Simulation summary

Task: estimate the r2SCAN+rVV10 result for Mg in place of Al at the 180° domain wall on (10-10) in wurtzite AlN (the zigzag inversion boundary IDB*, charge -1, one defect per 185 Å² of wall) (remark: not checked against measurements; uncorrected for its images' field, which can attract the wall).
Answer: binding energy to the wall (positive if they attract) 0.083 eV and size of its energy difference between the two domains 0.000 eV

Q: What does LDA on r2SCAN+rVV10 geometries give for Sc in place of Al paired with Sc in place of Al at the 180° domain wall on (21-30) in wurtzite AlN (an IDB* with a kink every 2½ cells, whose step moves those kinks, charge 0, defect at (0.333, 0.667, 0) and (-0.333, 0.333, -0.5) of the non-polar parent's cell, one defect per 82 Å² of wall) (remark: not checked against measurements)?
A: The binding energy to the wall (positive if they attract) is 0.142 eV and the size of its energy difference between the two domains is 0.001 eV.

Q: What does LDA on r2SCAN+rVV10 geometries give for a vacancy of O at the 180° domain wall on (100) in polar orthorhombic (Pca21) HfO2 (with the tetragonal pattern reversed and the polar layers in register, charge +1, defect at (0.25, 0.75, 0.25) of the non-polar parent's cell, 3-fold O site, one defect per 51 Å² of wall) (remark: not checked against measurements; the wall slides freely from some places; uncorrected for its images' field, which can attract the wall)?
A: The binding energy to the wall (positive if they attract) is 0.564 eV.

Task: estimate the PBEsol on r2SCAN+rVV10 geometries result for scandium replacing aluminum paired with oxygen replacing nitrogen at the 180-degree domain wall on (11-20) in wurtzite AlN (IDB in the armchair configuration, complex in the +1 charge state occupying (0.333, 0.667, 0) and (-0.333, 0.333, 0) of the nonpolar parent structure, one every 107 Å² of wall) (remark: not checked against measurements; uncorrected for its images' field, which can attract the wall).
Answer: binding energy to the wall (positive if they attract) 0.166 eV and size of its energy difference between the two domains 0.000 eV

Task: estimate the HSE06 on r2SCAN+rVV10 geometries result for polar orthorhombic Pca2₁ Hf0.5Zr0.5O2 with an O vacancy at the 180° domain wall on (100) (tetragonal pattern preserved, polar layers aligned, layered cation ordering along c, charge state +2, defect at (0.25, 0.25, 0.25) in the nonpolar parent cell, 4-fold coordinated O site, one defect per 51 Å² of wall area) (remark: not checked against measurements; the periodic cell distorts the wall's potential step; the wall slides freely from some places; the fixed cell favours places midway through a step; uncorrected for its images' field, which can attract the wall).
Answer: binding energy to the wall (positive if they attract) 0.495 eV

Q: What does HSE06 on r2SCAN+rVV10 geometries give for Al in place of Hf paired with a vacancy of O at the 180° domain wall on (010) in polar orthorhombic (Pca21) Hf0.5Zr0.5O2 (with the tetragonal pattern reversed and the polar layers in register, which is locally Pbca, cations ordered in planes that alternate along c, charge +1, defect at (0, 0, 0) and (-0.25, -0.25, 0.25) of the non-polar parent's cell, 3-fold O site, one defect per 53 Å² of wall) (remark: not checked against measurements; uncorrected for its images' field, which can attract the wall)?
A: The binding energy to the wall (positive if they attract) is 0.041 eV and the size of its energy difference between the two domains is 0.001 eV.

Task: estimate the r2SCAN+rVV10 result for the (Mn_Ti–V_O) defect associate at the 180° domain wall lying in the (100) plane of tetragonal PbTiO3 (with a and b clamped to SrTiO3, charge 0, defect at (0.5, 0.5, 0.5) and (0.5, 0, 0.5) of the non-polar parent's cell, one defect per 65 Å² of wall) (remark: not checked against measurements).
Answer: binding energy to the wall (positive if they attract) 0.459 eV and size of its energy difference between the two domains 0.000 eV

Q: What does r2SCAN on r2SCAN+rVV10 geometries give for the Bi_Pb defect at a head-to-tail 90° (101) domain wall in tetragonal PbTiO3 (defect at (0, 0, 0) in the nonpolar prototype cell, charge +1, areal density on the wall of 1 per 89 Å²) (remark: not checked against measurements; the periodic cell distorts the wall's potential step; uncorrected for its images' field, which can attract the wall)?
A: The binding energy to the wall (positive if they attract) is 0.077 eV and the size of its energy difference between the two domains is 0.001 eV.

Q: What does r2SCAN on r2SCAN+rVV10 geometries give for a protonic defect (H⁺ bound to N) at the 180° domain wall parallel to (10-10) in wurtzite GaN (inversion boundary IDB* with zigzag structure, defect with q = +1, periodic wall area 99 Å² per defect) (remark: not checked against measurements; uncorrected for its images' field, which can attract the wall)?
A: The binding energy to the wall (positive if they attract) is 0.547 eV and the size of its energy difference between the two domains is 0.000 eV.

Task: estimate the LDA on r2SCAN+rVV10 geometries result for a pair of Mg and Hf atoms, each substituting for Al, at the 180° domain wall on the (21-30) plane of wurtzite AlN (IDB*, kink density 1 per 2.5 cells, wall displacement via kink migration, defect charge state q = 0, located at (0.333, 0.667, 0) and (-0.667, -0.333, 0) in the non-polar reference (parent) cell, wall coverage one per 82 Å²) (remark: not checked against measurements).
Answer: binding energy to the wall (positive if they attract) 0.065 eV and size of its energy difference between the two domains 0.000 eV

Task: estimate the r2SCAN+rVV10 result for yttrium replacing hafnium paired with a vacancy of oxygen at the 180-degree domain wall on (010) in polar orthorhombic (Pca21) Hf0.5Zr0.5O2 (with the tetragonal pattern reversed and the polar layers in register, which is locally Pbca, cations ordered in planes that alternate along c, charge +1, defect at (0, 0, 0) and (0.25, -0.25, 0.25) of the non-polar parent's cell, 3-fold O site, one defect per 53 Å² of wall) (remark: not checked against measurements; uncorrected for its images' field, which can attract the wall).
Answer: binding energy to the wall (positive if they attract) 0.031 eV and size of its energy difference between the two domains 0.000 eV

Task: estimate the HSE06 on r2SCAN+rVV10 geometries result for lanthanum replacing hafnium paired with a vacancy of oxygen at the 180-degree domain wall on (010) in polar orthorhombic (Pca21) HfO2 (wall: locally Pbca with tetragonal pattern reversed and polar layers in register, charge: +1, defect positions: (0, 0, 0) and (-0.25, -0.25, -0.25) in nonpolar parent cell, site: O (CN 3), wall area per complex: 53 Å²) (remark: not checked against measurements; the defect changes its form as the wall passes; a layer can be half reversed, so the wall's places are only nominal; uncorrected for its images' field, which can attract the wall).
Answer: binding energy to the wall (positive if they attract) -0.021 eV

Task: estimate the PBEsol on r2SCAN+rVV10 geometries result for Na_Li at the 180° (11-20) DW in R3c-LiNbO3 (Y-wall, charge state 0, defect site (0.25, 0.25, 0.25) in rhombohedral coordinates of the non-polar reference structure, 82 Å² wall area per defect) (remark: not checked against measurements).
Answer: binding energy to the wall (positive if they attract) 0.019 eV and size of its energy difference between the two domains 0.001 eV

Q: What does r2SCAN on r2SCAN+rVV10 geometries give for Si in place of Al at the 180° domain wall on (21-30) in wurtzite AlN (an IDB* with a kink every 2½ cells, whose step moves those kinks, at +4% biaxial strain across the polar axis, charge +1, one defect per 83 Å² of wall) (remark: not checked against measurements; uncorrected for its images' field, which can attract the wall)?
A: The binding energy to the wall (positive if they attract) is 0.071 eV and the size of its energy difference between the two domains is 0.000 eV.

Q: What does PBEsol on r2SCAN+rVV10 geometries give for 180° domain wall on (010) in ferroelectric orthorhombic Pca2_1 ZrO2 with Y substituted for Zr at the wall (tetragonal order parameter of opposite sign on the two sides, polar layers in registry, local Pbca stacking, charge q = -1, defect at (0, 0, 0) referred to the nonpolar parent cell, 54 Å² of wall per defect) (remark: not checked against measurements; uncorrected for its images' field, which can attract the wall)?
A: The binding energy to the wall (positive if they attract) is 0.040 eV and the size of its energy difference between the two domains is 0.000 eV.

Task: estimate the r2SCAN on r2SCAN+rVV10 geometries result for C-for-N substitution at the (10-10) 180° domain wall of wurtzite-structure AlN (inversion boundary IDB* with zigzag structure, defect with q = -1, periodic wall area 93 Å² per defect) (remark: not checked against measurements; uncorrected for its images' field, which can attract the wall).
Answer: binding energy to the wall (positive if they attract) 0.035 eV and size of its energy difference between the two domains 0.000 eV

Q: What does r2SCAN+rVV10 give for In-for-Al substitution at the (10-10) 180° domain wall of wurtzite-structure AlN (inversion boundary IDB* with zigzag structure, defect with q = 0, periodic wall area 93 Å² per defect) (remark: not checked against measurements)?
A: The binding energy to the wall (positive if they attract) is 0.007 eV and the size of its energy difference between the two domains is 0.000 eV.

Q: What does HSE06 on r2SCAN+rVV10 geometries give for N in place of O at the 180° domain wall on (010) in polar orthorhombic (Pca21) HfO2 (with the tetragonal pattern reversed and the polar layers in register, which is locally Pbca, charge -1, defect at (0.25, 0.25, 0.25) of the non-polar parent's cell, 4-fold O site, one defect per 53 Å² of wall) (remark: not checked against measurements; uncorrected for its images' field, which can attract the wall)?
A: The binding energy to the wall (positive if they attract) is 0.017 eV and the size of its energy difference between the two domains is 0.001 eV.

Q: What does r2SCAN on r2SCAN+rVV10 geometries give for a N-site vacancy defect within a 180° ferroelectric domain wall lying in the (11-20) plane of wurtzite AlN (one defect of charge +1 per 107 Å² of armchair inversion boundary) (remark: not checked against measurements; uncorrected for its images' field, which can attract the wall)?
A: The binding energy to the wall (positive if they attract) is 0.217 eV and the size of its energy difference between the two domains is 0.000 eV.

Task: estimate the r2SCAN+rVV10 result for a pair of B and Sc atoms, each substituting for Al, at the 180° domain wall on the (21-30) plane of wurtzite AlN (IDB*, kink density 1 per 2.5 cells, wall displacement via kink migration, defect charge state q = 0, located at (0.333, 0.667, 0) and (-0.333, 0.333, -0.5) in the non-polar reference (parent) cell, wall coverage one per 82 Å²) (remark: not checked against measurements).
Answer: binding energy to the wall (positive if they attract) 0.160 eV and size of its energy difference between the two domains 0.096 eV

Q: What does PBEsol on r2SCAN+rVV10 geometries give for the (Fe_Ti–V_O) defect associate at the 180° domain wall lying in the (100) plane of tetragonal PbTiO3 (with a and b clamped to SrTiO3, charge +1, defect at (0.5, 0.5, 0.5) and (0.5, 0, 0.5) of the non-polar parent's cell, one defect per 65 Å² of wall) (remark: not checked against measurements; uncorrected for its images' field, which can attract the wall)?
A: The binding energy to the wall (positive if they attract) is 0.259 eV and the size of its energy difference between the two domains is 0.001 eV.

Task: estimate the PBEsol on r2SCAN+rVV10 geometries result for Mg-for-Zn substitution at the (11-20) 180° domain wall of wurtzite-structure ZnO (one defect of charge 0 per 116 Å² of armchair inversion boundary) (remark: not checked against measurements).
Answer: binding energy to the wall (positive if they attract) 0.009 eV and size of its energy difference between the two domains 0.000 eV

Q: What does r2SCAN on r2SCAN+rVV10 geometries give for W_Nb at the 180° (11-20) DW in R3c-LiNbO3 (Y-wall, charge state +1, defect site (0, 0, 0) in rhombohedral coordinates of the non-polar reference structure, 82 Å² wall area per defect) (remark: not checked against measurements; uncorrected for its images' field, which can attract the wall)?
A: The binding energy to the wall (positive if they attract) is 0.003 eV and the size of its energy difference between the two domains is 0.002 eV.

Q: What does r2SCAN+rVV10 give for H-for-N substitution at the (11-20) 180° domain wall of wurtzite-structure AlN (one defect of charge +2 per 107 Å² of armchair inversion boundary) (remark: not checked against measurements; uncorrected for its images' field, which can attract the wall)?
A: The binding energy to the wall (positive if they attract) is 0.389 eV and the size of its energy difference between the two domains is 0.000 eV.

Task: estimate the r2SCAN on r2SCAN+rVV10 geometries result for silicon replacing hafnium paired with a vacancy of oxygen at the 180-degree domain wall on (010) in polar orthorhombic (Pca21) Hf0.5Zr0.5O2 (tetragonal pattern maintained, in-register polar layers, cation planes alternating along the c axis, defect charge 0, sites (0, 0, 0) and (0.25, -0.25, 0.25) in nonpolar parent coordinates, O site with CN = 3, DW area per defect 53 Å²) (remark: not checked against measurements; the defect partly reverses its neighbours; the wall slides freely from some places).
Answer: binding energy to the wall (positive if they attract) 0.681 eV

Task: estimate the r2SCAN+rVV10 result for 180° domain wall on (100) in ferroelectric orthorhombic Pca2_1 Hf0.5Zr0.5O2 with Sc substituted for Hf at the wall (with the tetragonal pattern reversed and the polar layers in register, cations ordered in planes that alternate along c, charge -1, defect at (0, 0, 0) of the non-polar parent's cell, one defect per 51 Å² of wall) (remark: not checked against measurements; uncorrected for its images' field, which can attract the wall).
Answer: binding energy to the wall (positive if they attract) 0.051 eV and size of its energy difference between the two domains 0.004 eV

Task: estimate the PBEsol on r2SCAN+rVV10 geometries result for O-for-N substitution at the (11-20) 180° domain wall of wurtzite-structure AlN (one defect of charge +1 per 107 Å² of armchair inversion boundary) (remark: not checked against measurements; uncorrected for its images' field, which can attract the wall).
Answer: binding energy to the wall (positive if they attract) 0.109 eV and size of its energy difference between the two domains 0.000 eV

Task: estimate the r2SCAN on r2SCAN+rVV10 geometries result for Sc-for-Ga substitution at the (10-10) 180° domain wall of wurtzite-structure GaN (inversion boundary IDB* with zigzag structure, defect with q = 0, periodic wall area 99 Å² per defect) (remark: not checked against measurements).
Answer: binding energy to the wall (positive if they attract) 0.115 eV and size of its energy difference between the two domains 0.000 eV

Task: estimate the PBEsol on r2SCAN+rVV10 geometries result for yttrium replacing hafnium paired with a vacancy of oxygen at the 180-degree domain wall on (100) in polar orthorhombic (Pca21) HfO2 (wall conserving the tetragonal pattern and polar-layer registry, q = +1 complex involving a 3-coordinate O site, at (0, 0, 0) and (0.25, -0.25, -0.25) in the paraelectric parent cell, one per 51 Å² of wall) (remark: not checked against measurements; the wall slides freely from some places; the fixed cell favours places midway through a step; the wall is held partway through a step, so it depends on the defects' spacing; uncorrected for its images' field, which can attract the wall).
Answer: binding energy to the wall (positive if they attract) 0.414 eV

Q: What does PBEsol on r2SCAN+rVV10 geometries give for 180° domain wall on (010) in ferroelectric orthorhombic Pca2_1 HfO2 with Ce substituted for Hf at the wall (defect of charge 0 at (0, 0, 0) in paraelectric parent coordinates, one per 53 Å² of wall, tetragonal pattern unreversed, polar layers unshifted) (remark: not checked against measurements)?
A: The binding energy to the wall (positive if they attract) is 0.252 eV and the size of its energy difference between the two domains is 0.001 eV.

Q: What does r2SCAN+rVV10 give for 180° domain wall on (010) in ferroelectric orthorhombic Pca2_1 ZrO2 with La substituted for Zr at the wall (defect of charge -1 at (0, 0, 0) in paraelectric parent coordinates, one per 54 Å² of wall, tetragonal pattern unreversed, polar layers unshifted) (remark: not checked against measurements; the wall slides freely from some places; uncorrected for its images' field, which can attract the wall)?
A: The binding energy to the wall (positive if they attract) is 0.210 eV.

Task: estimate the HSE06 on r2SCAN+rVV10 geometries result for Gd-for-Al substitution at the (11-20) 180° domain wall of wurtzite-structure AlN (one defect of charge 0 per 107 Å² of armchair inversion boundary) (remark: not checked against measurements).
Answer: binding energy to the wall (positive if they attract) 0.035 eV and size of its energy difference between the two domains 0.000 eV